Simulation summary

compound	system	method	remark	result
amorphous SiO2 surface bearing 4.1 OH groups per nm²	reaction O-H* + MoCl5 → O-MoCl4* + HCl at a full inhibitor layer of (dimethylamino)dimethyl(3,3,3-trifluoropropyl)silane (bound by SiMe2(C2H4CF3)(NMe2) + H* → SiC5H10F3* + C2H7N; 2.1 per nm²), lateral cell area 1.45 nm², under 10 Pa of gas	transition-state theory on r2SCAN+rVV10	not checked against measurements; an unconfirmed saddle; one patch of a glass that a learned potential made; the slab has a lower form; with estimated vibrations	Arrhenius E_a of the reaction from the adsorbed state at 400 °C 1.03 eV; log10 of the prefactor of the reaction from the adsorbed state in s⁻¹ at 400 °C 12.2; log10[k(400 °C)/s⁻¹] for the adsorbed precursor state reacting 4.5; decadic logarithm of the reverse reaction rate constant, k in s⁻¹, at 400 °C 11.2; log10 of the reaction probability at 400 °C -8.4
amorphous HfO2 surface bearing 6.7 OH groups per nm²	reaction MoO2Cl2 → MoO2Cl* + Cl* at a full inhibitor layer of 3-hexyne (bound by hexyne + H* → C6H11*; 2.5 per nm²), less one molecule per cell,, supercell area of 1.19 nm²	rev-vdW-DF2//r2SCAN+rVV10	not checked against measurements; in the adsorbed product the ligand only bridges to the surface; one patch of a glass that a learned potential made	energy of the adsorbed products relative to the separated reactants -1.33 eV
bare TiN(100)	reaction 2 PC6H6O3* → PC6H6O2* + PC6H5O3* + HO* at a full inhibitor layer of phenylphosphonic acid (bound by PhPO3H2 → PC6H6O3* + ½ H2; 4.5 per nm²), 1.78 nm² cell	transition-state theory on optB88-vdW//r2SCAN+rVV10	r2SCAN+rVV10 missed its lab check on layers' densities and losses; a higher saddle may lie on the way; other bonds change too; with estimated vibrations	Arrhenius activation energy of the forward reaction at 250 °C 1.62 eV; log10 of the forward rate constant in s⁻¹ at 250 °C -1.3; log10 of the forward rate per site in s⁻¹ at 250 °C, ignoring the reverse reaction -1.3
bare Cu(100)	reaction Hf(NMe2)4 → C8H23HfN4* + H* (by C-H scission; Hf(NMe2)4 = tetrakis(dimethylamido)hafnium) at a full inhibitor layer of aniline (bound by aniline → C6H6N* + ½ H2; 3.9 per nm²), 1.01 nm² cell, gas at 10 Pa	transition-state theory on rev-vdW-DF2//r2SCAN+rVV10	not checked against measurements; assumes that the H is carried off; with estimated vibrations	log10 of the net turnover frequency in s⁻¹ at 150 °C, neglecting competing reactions -20.7; log10 of the net turnover frequency in s⁻¹ at 250 °C, neglecting competing reactions -17.8; log10 of the net turnover frequency in s⁻¹ at 350 °C, neglecting competing reactions -15.8